Calculated properties

When VMo3Si8 (P4/mmm) is calculated with r2SCAN, the crystal density is 5.92 g cm⁻³, the decomposition energy ΔE_d (compound minus competing phases) is 23 meV per atom, the E_coh per atom is 5.35 eV/atom and the DOS at E_F is 0.31 per eV per atom.

We ran r²SCAN+rVV10 on tetragonal La2SnSe4 (I-42d) and found that its crystal density is 6.35 g cm⁻³, its decomposition energy ΔE_d (compound minus competing phases) is 40 meV per atom and its E_coh per atom is 5.03 eV/atom.

When monoclinic Cs2Sn2Se2S3 (C2/c) is calculated with r²SCAN+rVV10, the crystal density is 4.48 g cm⁻³, the decomposition energy ΔE_d (compound minus competing phases) is 11 meV per atom and the E_coh per atom is 3.49 eV/atom.

We ran r²SCAN+U on tetragonal Cs4Rb3Fe2F11 (I4mm) and found that its crystal density is 4.46 g cm⁻³ and its decomposition energy ΔE_d (compound minus competing phases) is 3 meV per atom.

We ran r²SCAN+rVV10 on monoclinic LiCd2InSe4 (Pc) and found that its crystal density is 5.08 g cm⁻³ and its E_coh per atom is 3.09 eV/atom.

We ran r²SCAN+rVV10 on tetragonal V3Ni4Sb4 (I-42m) and found that its crystal density is 7.51 g cm⁻³, its decomposition energy ΔE_d (compound minus competing phases) is 35 meV per atom, its E_coh per atom is 4.39 eV/atom and its DOS at E_F is 0.61 per eV per atom.

When trigonal ThZr2O6 (P-31m) is calculated with r2SCAN, the crystal density is 6.59 g cm⁻³ and the E_coh per atom is 7.58 eV/atom.

We ran r2SCAN on orthorhombic K5Au4O8F (Pmmm) and found that its crystal density is 6.63 g cm⁻³, its decomposition energy ΔE_d (compound minus competing phases) is 14 meV per atom and its E_coh per atom is 3.43 eV/atom.